DFT results

According to GFN1-xTB (tight binding), Ga2PAs (P3m1) (on the lattice of In2PAs) (remark: without LO-TO splitting) has a top optical phonon of 257 cm-1.

At the MACE-MPA-0+D3(BJ) (machine-learned potential) level, HgInTeI (P3m1, #156) (remark: without LO-TO splitting) shows a top optical phonon of 196 cm-1.

At the hybrid DFT (HSE06) level, Mg3Zn4Si2 (P-62m) (remark: without LO-TO splitting) shows a top optical phonon of 298 cm-1.

At the DFT (LDA) level, 2H-aluminum monophosphide (-2.25% biaxial strain in the (0001) plane) (remark: without LO-TO splitting) shows a top optical phonon of 456 cm-1.

At the DFT (PBEsol) level, PbCdSe2 (lead cadmium selenide) (P3m1, #156) (remark: without LO-TO splitting) shows a top optical phonon of 180 cm-1.

At the PET-OMat-S (machine-learned potential) level, Ni3Au2AgSb2 (nickel gold silver antimonide) (Amm2, #38) (remark: without LO-TO splitting) shows a top optical phonon of 235 cm-1.

According to MACE-MPA-0 (machine-learned potential), Cd3Zn4S3Se4 (R3m, #160) (remark: without LO-TO splitting) has a top optical phonon of 253 cm-1.

According to PET-OMat-S (machine-learned potential), Nb5Fe intermetallic (P4/mmm, #123) (remark: without LO-TO splitting) has a top optical phonon of 237 cm-1.